DFT results

Calculations on a single Ge-for-Sc substitution in the terminating Sc plane of ScSi(010) (axes c < a < b) with rev-vdW-DF2 (remark: this method missed its lab check on pure metals; run without spin, though it may be magnetic) yield an E_f(Ge_Sc) with respect to solid Ge and Sc of 1.94 eV.

Calculations on In5Bi3 (I4/mcm) (structure optimized with r2SCAN) with r2SCAN + Boltzmann transport with a constant mean free path (remark: not checked against measurements; without dispersion, so weakly bound layers or chains may lie too far apart) yield an orbital magnetoresistance with the field perpendicular to the current (three-axis average, field × mean free path = 100 T nm) of 11 %, an orbital magnetoresistance with the field perpendicular to the current (three-axis average, field × mean free path = 1000 T nm) of 200 %, a relative resistivity change from orbital motion in a longitudinal magnetic field, averaged over three axes at Bℓ = 100 T nm of 6.3 % and a relative resistivity change from orbital motion in a longitudinal magnetic field, averaged over three axes at Bℓ = 1000 T nm of 63 %.

Calculations on one added water molecule (whole or as two hydroxyls) in amorphous In-Ga-Zn oxide (In:Ga:Zn = 3:2:1) (at a site beside a void where it rests at charge 0 as two hydroxyls, with O bonded to Ga at 1.96 Å, In at 2.11 Å, and O bonded to Ga at 2.01 Å, Zn at 2.15 Å, In at 2.28 Å) with r²SCAN (remark: a learned potential made the glass; not checked against measurements, and a related check on crystals missed; one site in one model) yield a reaction energy for dissociation of the molecule into two hydroxyls of -0.85 eV.

With r2SCAN+SOC, we obtain for TiNiAs (Pnma) (r²SCAN meta-GGA geometry, axes labelled c, a, b from longest to shortest) a ballistic conductance per unit area across the (001) plane of 0.329 ×10¹⁵ S/m², a ballistic conductance per unit area across the (100) plane of 0.417 ×10¹⁵ S/m², a ballistic conductance per unit area across the (010) plane of 0.295 ×10¹⁵ S/m², a ballistic conductance per unit area across the (110) plane of 0.327 ×10¹⁵ S/m², a ballistic conductance per unit area across the (101) plane of 0.394 ×10¹⁵ S/m² and a ballistic conductance per unit area across the (011) plane of 0.297 ×10¹⁵ S/m².

Calculations on the Σ19 (331)[1-10] symmetric tilt grain boundary in L12 Al3Sc with PBEsol (remark: not checked against measurements) yield a work of separation of 2.13 J/m2.

With LDA, we obtain for Al/Ta co-substituted rutile TiO2 (1 Al and 1 Ta per 8 f.u., each replacing one Ti) (lowest-energy configuration found, (110) film coherently strained to IrO2, space group Cm, ideal rutile axes with a ≤ b, single domain at 0 K and constant strain) (remark: the same calculation in r2SCAN+rVV10 missed its lab check; for one orientation of the dopants; the cell is polar, so this may be a frozen ferroelectric's response; undoped rutile TiO2 comes out much too soft) a smallest principal value of the zero-frequency dielectric tensor of 78.8, an intermediate principal static relative permittivity of 191 and a largest principal static dielectric constant of 217.

With optB88-vdW//rev-vdW-DF2, we obtain for the bond scission of adsorbed CH2C(C)C(CH3)CO that gives CHC(C)C(CH3)CO* and H* on ruthenium (10-15) (remark: not checked against measurements) a reaction energy at infinite separation of the adsorbed species of 0.16 eV.

Calculations on interstitial B in HfZrO4 (Cmmm) with r2SCAN with HSE06 band edges (remark: a lower state may be missing; such peaks were too low in GaN) yield an emission peak energy for radiative hole capture in charge state -3 of 3.45 eV.

With RPBE//rev-vdW-DF2, we obtain for cyclo[C(CCH)CCHCHCH]_ads → cyclo[C(CC)CCHCHCH]_ads + H_ads at the Al/Ir-terminated IrAl(110) surface (remark: not checked against measurements) a reaction energy at infinite separation of the adsorbed species of 0.51 eV.

Calculations on a C atom (in C4H11O2Si; bonded to 3 H and O) of the adsorbed product of the step O-Si(nPr)(OMe)2* + H2O → O-Si(nPr)(OH)(OMe)* + MeOH (earlier: Si(nPr)(OMe)3 binds at O-H and loses OMe as MeOH) on amorphous SiO2 with a surface OH density of 4.1 nm⁻² (θ = 0.69 nm⁻²) with r2SCAN ΔSCF on r2SCAN+rVV10 geometries (remark: not checked against measurements; one small patch, and a learned potential made the glass; the surface is metastable, as it has a lower form; the product may have lower forms) yield a core-level C 1s binding-energy shift (relative to C bonded to 3 H and O in gaseous Si(nPr)(OMe)3) of -0.22 eV, an initial-state part of the C 1s shift (relative to C bonded to 3 H and O in gaseous Si(nPr)(OMe)3) of 0.28 eV and a final-state (screening) part of the C 1s shift (relative to C bonded to 3 H and O in gaseous Si(nPr)(OMe)3) of -0.50 eV.

With rev-vdW-DF2//r2SCAN+rVV10, we obtain for H2O adsorbed on bare monoclinic HfO2(-111) (coverage 0.76 per nm², reacted: split into OH (on Hf) and H (on O), 1 O-H bond opened) (remark: other products may be lower) an energy change on reactive adsorption of the gas-phase molecule (negative if exothermic) of -1.45 eV.

With rev-vdW-DF2, we obtain for SiBr2Cl adspecies on the Si termination of tetragonal WSi2(112) a shortest Si(adsorbate)–Si(surface) bond length of 2.34 Å, a Cl–Si bond length in the adsorbate of 2.07 Å and a Si–Br bond length in the adsorbate of 2.25 Å.